DFT results

ordered Cs0.5Rb0.5Li2As (space group #25); rSCAN; electron effective mass m*: 0.25 m0
intermetallic TiCd2 (space group #129), lattice parameters set to TiAg2 values; GGA-PBEsol; c-axis resistivity–mean free path product: 13.20 10⁻¹⁶ Ω m²